DFT results

monoclinic HfO2 (space group P21/c), interstitial B, charge 0, spin 1/2, about C1 symmetry, nucleus: Hf with 7 O at 2.10 to 2.21 Å and 1 B at 2.36 Å, 2.36 Å from the atom with the most spin
functional: HSE06 hybrid DFT
remark: hardly checked against measurements for such a metal; this charge is never the stable one; the orbital term is left out, and may be large; the isotropic part lacks core polarization
smallest-magnitude principal value of the ¹⁷⁷Hf hyperfine tensor: -2.52 MHz
hafnium-177 hyperfine interaction tensor eigenvalue with the middle absolute value: -24.9 MHz
principal component of A(¹⁷⁷Hf) with the largest absolute value: -34.3 MHz